Computed values

HISS gives NaSrRhF6 in P312 a lowest optical-branch frequency at the BZ center (negative for an imaginary mode) of 66.01 cm^-1. HISS predicts that Cs2TiF4Cl2 in C2/m has a lowest optical-branch frequency at the BZ center (negative for an imaginary mode) of 40.85 cm^-1. r²SCAN predicts that Ba2CaCl6 in P-62m has a lowest optical-branch frequency at the BZ center (negative for an imaginary mode) of 65.27 cm^-1, an average high-frequency dielectric constant of 3.179, a static refractive index n(0) averaged over directions of 1.783 and a ne − no of -0.027. HISS+SOC gives K2CdPbO4 in P2/m a lowest optical-branch frequency at the BZ center (negative for an imaginary mode) of 81.49 cm^-1.